Mg2Sc3MnS8 [R-3m], neutral Sc vacancy, 28-atom cell by HSE12s → net μ_spin per cell 5 μB, maximum site-projected spin moment 3.947 μB
(11-20) trigonal RbLiSnCl6 surface [#149], 9.7 Å thick film by HSE06 → surface formation energy 0.20 J m⁻²
tetragonal Sc4MgZnGa2 [#123] by PBEsol → density of states N(E) averaged over approximately E_F ± 0.4 eV 0.667 states/eV per atom, mixing energy relative to Sc2ZnGa and Sc2MgGa in the Fm-3m structure -0.655 meV/atom
La6RhSn2 [P-62m], (10-10) surface, 22.0 Å film by BLYP → work function Φ 1.38 eV
trigonal Cd2HgTe3 [#156] by r2SCAN → calculated width of the largest electronic gap close to E_F 0.380 eV, calculated electronic gap between occupied and empty levels 0.380 eV
triclinic MoO3 [#1] by DD-r²SCANH → calculated width of the largest electronic gap close to E_F 3.196 eV, calculated electronic gap between occupied and empty levels 3.196 eV [expt.: MoO3 (Pnma): band gap = 2.9 eV]
rhombohedral Ba2Sr2Ca3 [#166], neutral antisite Ca on the Ba sublattice, 28-atom host supercell, chemical potentials taken from the elemental phases by HSE06 (remark: doubtful: it includes the strain energy of another functional's geometry) → E_form 0.03 eV
fergusonite LuTaO4 [#15], Li on the Ta site, 1/4 substitution by HSE06 → substitution energy E_sub 12.67 eV